Crystal	Space group	System	Method	Remark	Surface energy [J/m²]
ZnSiN2	R3m	(11-20) facet, 6.1 Å slab	PET-MAD-S 1.6+D3(BJ) (machine-learned potential)	-	1.52
tetragonal BaPbO3	-	(100) facet, 12.0 Å slab	DFT (PBEsol)	-	0.81
GdS	Fm-3m	(110) facet, 9.8 Å slab	r2SCAN meta-GGA	not the ground state; doubtful: it includes the strain energy of another functional's geometry	1.11
In2NP	P3m1	(11-20) facet, 5.8 Å slab	PET-MAD-S 1.6 (machine-learned potential)	-	0.68
SiTiN2	R-3m	(11-20) surface, 4.2 Å film	SevenNet-l3i5 (machine-learned potential)	-	2.05
beta-Nb2N	P-31m	(11-20) facet, 5.2 Å slab	DFT-LDA	-	3.35
ZrCuSiAs	P4/nmm	(100) surface, 5.5 Å film	PET-OMAD-S (machine-learned potential)	-	1.78
MoIr	R-3m	(10-10) facet, 3.9 Å slab	r2SCAN+rVV10	doubtful: it includes the strain energy of another functional's geometry	3.22
In2GaN3	I-4m2	(100) facet, 5.2 Å slab	SCAN	doubtful: it includes the strain energy of another functional's geometry	1.70
FeAlF5	Immm	(100) surface, 5.4 Å film	RPBE	doubtful: it includes the strain energy of another functional's geometry	0.70
EuAl2Si2	P-3m1	(11-20) surface, 8.4 Å film	PET-OMat-S (machine-learned potential)	-	0.91
ordered Mg0.25Zn0.75O	Amm2	(010) facet, 11.7 Å slab	BLYP	doubtful: it includes the strain energy of another functional's geometry	2.44
β-BaZn2As2	-	(101) facet, 11.7 Å slab	PBE+D3(BJ)	doubtful: it includes the strain energy of another functional's geometry	0.85
rock-salt CaTe	-	(110) facet, 11.1 Å slab	DFT-LDA	-	0.85
MnFeNi2	Pmmm	(110) facet, 4.2 Å slab	DFT (PBE)	-	1.81
ordered CdS0.5Se0.5	P4/mmm	(110) facet, 8.3 Å slab	revPBE	doubtful: it includes the strain energy of another functional's geometry	0.08